When an In atom (neighbours O at 2.12, 2.19, 2.20, 2.21 and 2.26 Å; H at 2.06 Å; nearest metal In at 3.22 Å; 2.06 Å from the defect) at interstitial H (charge -1; as H on metal; nearest metals In at 2.1 Å, In at 2.1 Å, Zn at 2.7 Å, Ga at 2.7 Å and In at 2.7 Å) in amorphous InGaZnO4 is calculated with LAK ΔSCF on r2SCAN geometries (remark: not checked against measurements; a learned potential made the glass; usually not the lowest form at this charge; without the cell's charged background, about 0.2 eV higher per unit of positive charge), the core-level In 3d binding-energy shift (relative to its element's mean in the defect-free film) is 0.14 eV.
We ran r2SCAN ΔSCF on r2SCAN+rVV10 geometries on a Si atom (in C3H9Si; bonded to 3 C, and to N of the surface) of the adsorbed product of the step N-H* + SiMe3(NMe2) → N-SiMe3* + HNMe2 on Si(100)-(2×1), with one NH2 and one H on each dimer, and every NH2 on the same side of the row (coverage 0.85 per nm²) (remark: not checked against measurements; the product may have lower forms) and found that its core-level Si 2p3/2 binding-energy shift (relative to Si bonded to N and 3 C in gaseous SiMe3(NMe2)) is -1.06 eV, its initial-state part of the Si 2p3/2 shift (relative to Si bonded to N and 3 C in gaseous SiMe3(NMe2)) is 0.24 eV and its final-state (screening) part of the Si 2p3/2 shift (relative to Si bonded to N and 3 C in gaseous SiMe3(NMe2)) is -1.30 eV.
When the gas-phase dissociation ScCl3(NCMe) → ScCl3 + MeCN (NCMe: acetonitrile) is calculated with B2GP-PLYP-D3(BJ)//ωB97X-D3(BJ) (remark: not checked against measurements), the bond dissociation energy at 0 K is 1.47 eV.
We ran scalar-relativistic ωB97M-V on an isolated neutral Sb–W atom pair (lowest potential curve found, separated-atom asymptote set to zero) (remark: not checked against measurements) and found that its interaction energy (0.9 Å apart) is 458.2 eV and its interaction energy (1 Å apart) is 291.3 eV.
We ran r2SCAN on r2SCAN+rVV10 geometries on an N atom (in C6H18N3Sn; bonded to 2 C and Sn; N-C 1.45 Å, N-Sn 2.06 Å) of reacted Sn(NMe2)4 (split into C6H18N3Sn (on Ru) and C2H6N (on Ru)) on Ru(0001), with a quarter layer of O in hcp hollows (2×2) (coverage 0.99 per nm²) (remark: other products may be lower) and found that its Bader charge of N (ground state) is -1.29 e, its Bader charge of N (with the core hole, counting its charge) is -1.18 e and its adsorbate's gain of Bader electrons with the core hole (which overstates the charge transfer) is 0.77.
When the etch reaction ZnF2(s) + 2 HCl(g) → ZnCl2(g) + 2 HF(g) of solid ZnF2 (P42/mnm) is calculated with RPBE//r2SCAN+rVV10 (remark: only r2SCAN+rVV10 has a lab check's verdict), the overall reaction energy per atom removed is 0.05 eV.
We ran HSE06 on Zn substituting for Al (ZnAl) in wurtzite aluminium nitride (each chemical potential set to the energy per atom of the pure element) (remark: a lower state may be missing; not checked against measurements) and found that its formation energy with Fermi level in mid gap is 3.20 eV, its most stable charge with Fermi level in mid gap is -1 e, its formation energy with Fermi level at valence band top (charge +1) is 4.93 eV, its formation energy with Fermi level at valence band top (charge 0) is 5.09 eV and its formation energy with Fermi level at valence band top (charge -1) is 6.00 eV.
We ran ωB97M-V//ωB97X-D3(BJ) on the gas-phase dissociation InHEt⁻ → InEt + H⁻ (remark: not checked against measurements) and found that its dissociation energy at 0 K is 2.00 eV.